{"compound": "Na2TmYTe4", "space_group": "P2/m", "method": "r2SCAN+rVV10", "electron effective mass me* along the b direction [m0]": 0.42, "me* (3° from [100]) [m0]": 0.43, "effective electron mass at 3° to the ab-plane normal [m0]": 0.68}